LaMg11Ag (space group C2/m)
functional: r2SCAN meta-GGA
small-sphere absorption in water over the 400–700 nm range: 13 μm²/μm³
small-sphere absorption in water over the 700–1350 nm range: 2.9 μm²/μm³

RbNaIn4 (space group P6/mmm)
functional: r2SCAN meta-GGA
small-sphere absorption in water over the 400–700 nm range: 13 μm²/μm³
small-sphere absorption in water over the 700–1350 nm range: 3.7 μm²/μm³

ScAuP2 (space group P4/nmm)
functional: r2SCAN meta-GGA
small-sphere absorption in water over the 400–700 nm range: 15 μm²/μm³
small-sphere absorption in water over the 700–1350 nm range: 5.2 μm²/μm³

Mg3Zn8In (space group P3m1)
functional: r2SCAN meta-GGA
small-sphere absorption in water over the 400–700 nm range: 5.4 μm²/μm³
small-sphere absorption in water over the 700–1350 nm range: 1.7 μm²/μm³